Relaxed structures from a DFT study of SiH2Cl2 adsorbed on Si(111), with one OH on each top Si atom

They can include metastable forms and reference structures, such as a clean host or a free molecule. Learned potentials proposed many of the starting structures, and made any amorphous part.

A slab (Cl2H20O9Si55), relaxed in r2SCAN+rVV10 with the first 27 atoms held:
86
Lattice="11.531 0 0 -5.7655 9.9862 0 0 0 32" pbc="T T F"
H 1.922 1.11 5
H 5.765 1.11 5
H 9.609 1.11 5
H 0 4.439 5
H 3.844 4.439 5
H 7.687 4.439 5
H -1.922 7.768 5
H 1.922 7.768 5
H 5.765 7.768 5
Si 1.922 1.11 6.495
Si 5.766 1.11 6.495
Si 9.609 1.11 6.495
Si 0 4.438 6.495
Si 3.844 4.438 6.495
Si 7.687 4.438 6.495
Si -1.922 7.767 6.495
Si 1.922 7.767 6.495
Si 5.766 7.767 6.495
Si 0 0 7.28
Si 3.844 0 7.28
Si 7.687 0 7.28
Si -1.922 3.329 7.28
Si 1.922 3.329 7.28
Si 5.766 3.329 7.28
Si -3.844 6.657 7.28
Si 0 6.657 7.28
Si 3.844 6.657 7.28
Si 0.005 0.004 9.621
Si 3.839 0.01 9.623
Si -1.923 3.346 9.635
Si 1.926 3.333 9.632
Si 5.766 3.338 9.633
Si -0.01 6.636 9.635
Si 3.846 6.644 9.634
Si -3.838 6.658 9.643
Si 1.931 9.981 9.603
Si 0.006 8.871 10.344
Si -0.002 2.224 10.398
Si 3.848 2.225 10.424
Si 7.69 2.207 10.377
Si 1.92 5.547 10.439
Si 5.775 5.553 10.448
Si -3.842 8.882 10.417
Si 3.849 8.871 10.38
Si -1.933 5.552 10.494
Si -0.007 2.206 12.742
Si 7.695 2.17 12.711
Si 0.031 8.854 12.665
Si 3.841 8.851 12.718
Si 3.85 2.206 12.783
Si 1.91 5.521 12.805
Si 5.769 5.542 12.82
Si -3.843 8.882 12.771
Si -1.951 5.546 12.895
Si 1.911 1.111 13.55
Si 5.778 1.052 13.495
Si 9.615 1.067 13.51
Si -1.879 7.83 13.528
Si 1.925 7.752 13.523
Si 5.758 7.783 13.548
Si 7.649 4.333 13.581
Si -0.014 4.394 13.586
Si 3.846 4.417 13.576
O 5.787 0.796 15.154
O 9.613 0.906 15.174
O 1.87 1.034 15.212
O 7.56 3.907 15.193
O 0.011 4.155 15.237
O 3.866 4.289 15.24
O 1.908 7.723 15.189
O 5.687 7.822 15.219
O -1.731 8.054 15.191
H -3.531 6.47 15.346
H -1.27 8.865 15.452
H 1.902 8.586 15.618
H 5.388 8.661 15.589
H 5.857 1.59 15.696
H 9.61 1.733 15.67
H 1.761 1.881 15.66
H 3.834 5.117 15.731
H 7.126 4.494 15.827
H -0.235 4.9 15.799
Si -3.379 6.896 16.739
H -3.552 8.301 17.113
Cl -1.655 6.109 17.558
Cl 6.631 5.836 17.704

A slab (Cl2H20O9Si55), relaxed in r2SCAN+rVV10 with the first 27 atoms held:
86
Lattice="11.531 0 0 -5.7655 9.9862 0 0 0 32" pbc="T T F"
H 1.922 1.11 5
H 5.765 1.11 5
H 9.609 1.11 5
H 0 4.439 5
H 3.844 4.439 5
H 7.687 4.439 5
H -1.922 7.768 5
H 1.922 7.768 5
H 5.765 7.768 5
Si 1.922 1.11 6.495
Si 5.766 1.11 6.495
Si 9.609 1.11 6.495
Si 0 4.438 6.495
Si 3.844 4.438 6.495
Si 7.687 4.438 6.495
Si -1.922 7.767 6.495
Si 1.922 7.767 6.495
Si 5.766 7.767 6.495
Si 0 0 7.28
Si 3.844 0 7.28
Si 7.687 0 7.28
Si -1.922 3.329 7.28
Si 1.922 3.329 7.28
Si 5.766 3.329 7.28
Si -3.844 6.657 7.28
Si 0 6.657 7.28
Si 3.844 6.657 7.28
Si 3.849 0.009 9.623
Si 7.683 0.004 9.621
Si -1.919 3.346 9.635
Si 1.923 3.337 9.633
Si 5.764 3.333 9.632
Si 3.842 6.644 9.634
Si 7.699 6.635 9.635
Si -0.004 6.658 9.643
Si 5.759 9.98 9.603
Si -3.847 8.87 10.345
Si 0 2.207 10.376
Si 3.842 2.224 10.422
Si 7.692 2.223 10.4
Si 5.769 5.546 10.439
Si 0.001 8.882 10.417
Si 3.841 8.871 10.378
Si -1.909 5.552 10.493
Si 1.915 5.553 10.451
Si -0.002 2.168 12.711
Si 7.699 2.206 12.744
Si -3.874 8.852 12.667
Si 3.847 8.85 12.715
Si 3.843 2.205 12.781
Si 1.921 5.541 12.824
Si 5.781 5.52 12.805
Si 0 8.881 12.771
Si -1.889 5.545 12.892
Si 1.917 1.051 13.494
Si 9.611 1.065 13.509
Si -1.962 7.828 13.528
Si 1.933 7.784 13.548
Si 5.763 7.752 13.523
Si 5.782 1.11 13.55
Si 0.042 4.331 13.581
Si 3.847 4.415 13.576
Si 7.706 4.395 13.587
O 1.914 0.796 15.154
O 9.619 0.9 15.173
O 5.819 1.034 15.213
O 0.122 3.905 15.194
O 7.679 4.162 15.238
O 3.825 4.281 15.239
O 5.775 7.724 15.189
O 2.009 7.832 15.219
O -2.107 8.044 15.192
H -0.286 6.474 15.34
H -2.566 8.856 15.456
H 5.775 8.587 15.617
H 2.315 8.672 15.583
H 1.871 1.592 15.696
H 9.65 1.725 15.671
H 5.937 1.88 15.661
H 3.869 5.107 15.733
H 0.571 4.483 15.826
H 7.944 4.903 15.798
Si -0.432 6.89 16.736
H -0.271 8.294 17.115
Cl -2.148 6.087 17.555
Cl 1.098 5.834 17.691

A slab (Cl2H20O9Si55), relaxed in r2SCAN+rVV10 with the first 27 atoms held:
86
Lattice="11.531 0 0 -5.7655 9.9862 0 0 0 32" pbc="T T F"
H 1.922 1.11 5
H 5.765 1.11 5
H 9.609 1.11 5
H 0 4.439 5
H 3.844 4.439 5
H 7.687 4.439 5
H -1.922 7.768 5
H 1.922 7.768 5
H 5.765 7.768 5
Si 1.922 1.11 6.495
Si 5.766 1.11 6.495
Si 9.609 1.11 6.495
Si 0 4.438 6.495
Si 3.844 4.438 6.495
Si 7.687 4.438 6.495
Si -1.922 7.767 6.495
Si 1.922 7.767 6.495
Si 5.766 7.767 6.495
Si 0 0 7.28
Si 3.844 0 7.28
Si 7.687 0 7.28
Si -1.922 3.329 7.28
Si 1.922 3.329 7.28
Si 5.766 3.329 7.28
Si -3.844 6.657 7.28
Si 0 6.657 7.28
Si 3.844 6.657 7.28
Si -0.004 0.007 9.63
Si 7.686 -0.001 9.629
Si -1.914 3.327 9.633
Si 1.917 3.328 9.628
Si 5.769 3.332 9.626
Si 0 6.662 9.63
Si 3.847 6.659 9.629
Si 7.685 6.651 9.625
Si -1.92 9.981 9.623
Si 0.005 2.219 10.446
Si 3.844 2.216 10.389
Si 7.691 2.219 10.407
Si -1.921 5.549 10.412
Si 1.924 5.549 10.405
Si 5.765 5.547 10.426
Si -3.848 8.873 10.391
Si 0 8.879 10.426
Si 3.844 8.878 10.417
Si 3.852 2.191 12.731
Si -3.852 8.846 12.733
Si 0.016 2.196 12.818
Si 7.693 2.193 12.757
Si -1.92 5.526 12.764
Si 1.925 5.525 12.754
Si 5.765 5.519 12.786
Si -0.006 8.855 12.786
Si 3.843 8.852 12.772
Si 1.96 1.058 13.539
Si 5.767 1.092 13.54
Si 3.835 4.391 13.531
Si 7.696 4.4 13.544
Si -1.941 7.739 13.539
Si 1.921 7.732 13.544
Si 5.768 7.739 13.544
Si 9.608 1.077 13.553
Si 0.006 4.428 13.553
O 2.06 0.874 15.198
O 5.738 1.039 15.211
O 9.569 0.959 15.221
O 3.807 4.202 15.19
O 7.712 4.256 15.209
O 0.011 4.4 15.222
O -1.989 7.642 15.206
O 1.916 7.584 15.209
O 5.789 7.654 15.21
H 5.77 1.9 15.643
H 0.153 5.255 15.645
H 2.542 1.56 15.675
H 9.472 1.798 15.684
H 3.68 5.001 15.715
H 7.762 5.089 15.692
H 1.918 8.415 15.697
H -2.147 8.481 15.653
H 5.783 8.503 15.667
H 0.772 2.753 17.224
Cl 2.032 5.265 17.883
Cl 3.498 2.244 17.976
Si 1.736 3.265 18.208
H 1.303 3.099 19.606

A slab (Cl2H20O9Si55), relaxed in r2SCAN+rVV10 with the first 27 atoms held:
86
Lattice="11.531 0 0 -5.7655 9.9862 0 0 0 32" pbc="T T F"
H 1.922 1.11 5
H 5.765 1.11 5
H 9.609 1.11 5
H 0 4.439 5
H 3.844 4.439 5
H 7.687 4.439 5
H -1.922 7.768 5
H 1.922 7.768 5
H 5.765 7.768 5
Si 1.922 1.11 6.495
Si 5.766 1.11 6.495
Si 9.609 1.11 6.495
Si 0 4.438 6.495
Si 3.844 4.438 6.495
Si 7.687 4.438 6.495
Si -1.922 7.767 6.495
Si 1.922 7.767 6.495
Si 5.766 7.767 6.495
Si 0 0 7.28
Si 3.844 0 7.28
Si 7.687 0 7.28
Si -1.922 3.329 7.28
Si 1.922 3.329 7.28
Si 5.766 3.329 7.28
Si -3.844 6.657 7.28
Si 0 6.657 7.28
Si 3.844 6.657 7.28
Si -0.002 0.004 9.632
Si 3.846 0.017 9.635
Si 7.689 0.009 9.633
Si 1.933 3.307 9.635
Si 5.762 3.329 9.643
Si 9.607 3.315 9.634
Si -0.007 6.651 9.603
Si 3.849 6.666 9.623
Si 7.683 6.661 9.621
Si 1.918 5.541 10.346
Si 0.004 2.217 10.438
Si -1.925 5.542 10.378
Si 5.766 5.553 10.416
Si -3.839 8.88 10.4
Si 0 8.864 10.375
Si 3.842 8.882 10.423
Si 3.857 2.223 10.493
Si 7.68 2.224 10.451
Si -1.918 5.521 12.716
Si 1.892 5.523 12.668
Si 0 8.825 12.709
Si -3.831 8.863 12.745
Si 0.016 2.191 12.804
Si 7.687 2.211 12.825
Si 5.766 5.552 12.77
Si 3.844 8.862 12.781
Si 3.877 2.216 12.892
Si -0.002 4.421 13.523
Si 3.805 4.498 13.528
Si 7.699 4.455 13.548
Si -1.918 7.723 13.509
Si 1.918 7.708 13.494
Si 5.808 1.001 13.581
Si 1.941 1.066 13.588
Si 9.613 1.086 13.576
Si 5.783 7.766 13.55
O 5.888 0.573 15.193
O 1.913 0.833 15.238
O 9.592 0.954 15.239
O 0.009 4.391 15.189
O 7.773 4.503 15.219
O 3.66 4.714 15.192
O 1.915 7.454 15.154
O -1.907 7.56 15.173
O 5.819 7.69 15.213
H 5.482 3.143 15.341
H 3.205 5.528 15.456
H 0.01 5.253 15.619
H 8.077 5.343 15.584
H 9.638 1.781 15.732
H 1.869 8.251 15.695
H -1.866 8.385 15.67
H 5.938 8.535 15.662
H 6.337 1.147 15.828
H 2.18 1.572 15.8
Si 5.334 3.557 16.737
H 5.489 4.961 17.12
Cl 3.617 2.748 17.552
Cl 6.866 2.503 17.69
